Simulation summary

Compound & Space group & System & Functional & Result \\
\hline
TiTaV2C4 & C2/m, monoclinic & - & DFT-PBEsol & mean density of states in a window of roughly ±0.2 eV centred on EF 0.441 states/eV per atom \\
Ta4AuC2As & P-6m2, hexagonal & +0.8% biaxial strain in the (0001) plane & DFT-PBEsol & mean density of states in a window of roughly ±0.2 eV centred on EF 0.346 states/eV per atom; strain energy per atom 1.623 meV atom⁻¹; mean in-plane stress (negative in compression) 2.667 GPa \\